Simulation summary

Calculations on NH3(ad) on a Ru(0001) slab preloaded with 1.3 C5H4Et groups per nm² (1.59 nm² cell) with rev-vdW-DF2 (remark: this method missed its lab check on clean surfaces; the clean surface's cell may differ in width) yield a weakening of adsorption relative to the clean surface (positive if weaker) of 0.19 eV.
Calculations on O-precovered Mo(110) (6.2 O per nm²) with adsorbed MoCl4 (1.12 nm² cell) with rev-vdW-DF2 (remark: this method missed its lab check on clean surfaces; the layer rearranges into a higher form than its reference, and a lower one may exist; it may split as it lands; an adsorbed state may be short-lived) yield a weakening of adsorption relative to the clean surface (positive if weaker) of 1.04 eV.
Calculations on NH2NH on Ir(111) with 1.2 preadsorbed MeCp ligands per nm² (1.61 nm² cell) with rev-vdW-DF2 (remark: this method missed its lab check on clean surfaces; the clean surface's cell may differ in width) yield a weakening of adsorption relative to the clean surface (positive if weaker) of 0.33 eV.
Calculations on RhCp(CO)2 adsorbed on Rh(111) precovered with 5.1 H per nm² (1.57 nm² cell) with optB88-vdW//rev-vdW-DF2 (remark: the same calculation in rev-vdW-DF2 missed its lab check on clean surfaces; it may split as it lands) yield a weakening of adsorption relative to the clean surface (positive if weaker) of 0.05 eV.